Calculations on trigonal Ta12C11Sb (P-3m1) with r2SCAN meta-GGA yield a magnetization M of 0.00 μ_B/atom. Calculations on triclinic Y10O9(O2)6 (P-1) with r2SCAN+rVV10 yield a magnetization M of 0.00 μ_B/atom. With r2SCAN+U, we obtain for orthorhombic InNbWO6 (Ima2) a magnetization M of 0.00 μ_B/atom. With r2SCAN meta-GGA, we obtain for cubic InTaO3 (Pm-3m) a magnetization M of 0.00 μ_B/atom. With r2SCAN meta-GGA, we obtain for CaY2Al6 (I41/amd) a magnetization M of 0.00 μ_B/atom. With r2SCAN meta-GGA, we obtain for tetragonal CaEu2Zn (P4/mmm) a magnetization M of 0.00 μ_B/atom. With r2SCAN+rVV10, we obtain for triclinic LiCr4Rh(CO)20(C2HNF2)3(CN)F2 (P1) (remark: the magnetic order is undecided) a magnetization M of 0.04 μ_B/atom. With r2SCAN meta-GGA, we obtain for rhombohedral ScHf2TaC4 (R-3m) (remark: the magnetic order is undecided) a magnetization M of 0.02 μ_B/atom.